{"formula": "Nb5Fe", "sg": "P4/mmm", "case": "+0.8% biaxial strain in the (001) plane", "xc": "MACE-MPA-0 (machine-learned potential)", "remark": "without LO-TO splitting", "highest-frequency Γ mode without LO–TO splitting [cm-1]": 229}
{"formula": "GeRu2SiSr", "sg": "I4mm", "xc": "DFT (PBEsol)", "remark": "doubtful: it relaxed to a cell whose proportions differ from the given one's by over 8%", "near-Fermi-level density of states (DOS, window half-width ≈ 0.4 eV) [states/eV per atom]": 0.467, "max. Γ phonon freq. (computed cell) [cm-1]": 393.3, "mixing energy relative to SrRu2Ge2 and SrRu2Si2 in the I4/mmm structure [meV/atom]": -4.163}
{"formula": "rock-salt gallium(III) nitride", "sg": "Fm-3m", "case": "-1% (111) biaxial strain", "xc": "DFT (LDA)", "E_strain [meV/atom]": 3.907, "half-trace of the in-plane stress tensor (compression negative) [GPa]": -6.675}
{"formula": "ordered Ga0.25Al0.75Sb", "sg": "R3m", "xc": "r2SCAN+D4", "computed direct gap E_g,dir [eV]": 0.938}
{"formula": "Nb3Au", "sg": "Pm-3n", "xc": "DFT (r2SCAN)", "computed E_g [eV]": 0.0, "expt.": "band gap = 0 eV (A15, a metal, no gap)"}
{"formula": "AgCu3MgY", "sg": "R3m", "xc": "WC", "remark": "doubtful: it includes the strain energy of another functional's geometry", "ΔE_f [eV/atom]": -0.2}
{"formula": "Cl6InNa3", "sg": "R-3", "xc": "DFT (PBEsol)", "remark": "doubtful", "hole effective mass (harmonic mean over directions) [m_e]": 4.686}
{"formula": "ordered Cs0.5Rb0.5Te", "sg": "Pmc21", "xc": "DFT (PBEsol)", "ΔE_f [eV/atom]": -0.8}